Computed values

r2SCAN+rVV10 gives an Al atom (bonded to 3 C, and to O of the surface) of intact adsorbed AlEt3 on pristine (-111) facet of m-ZrO2 (coverage 0.75 × 10¹⁴ cm⁻²) a shortest bond length Al-C of 1.98 Å, a longest bond length Al-C of 2.10 Å, a bond length Al-O (to the surface) of 1.79 Å and a height above the adsorbate-free surface's top heavy atom of 1.7 Å.